Computed values

* O interstitial at the asymmetric Σ75 (3 4̄ 0)/(2 1̄1 10) GB (θ = 52.2°) in CsCl-structured NiAl, number 17 of 141 candidate sites, most stable first, ranked by a machine-learned force field, solute areal density 0.81 nm⁻²: RPBE (remark: not checked against measurements; counted from an added atom in the bulk, though it's lower there on a host's site; may depend on the cell's size) segregation energy from an interstitial site in bulk NiAl (negative if bound) -1.18 eV